First-principles data

| formula | space group | system | method | unit-cell edge length a [Å] | lattice constant b [Å] | c-axis length [Å] | mean shortest interatomic distance from the doping site [Å] | volume change per atom [%] |
|---|---|---|---|---|---|---|---|---|
| KCN | Pmmn | O substituting for N, 1 in 8 | HSE06 | 4.217 | 6.160 | 5.307 | 1.207 | -0.685 |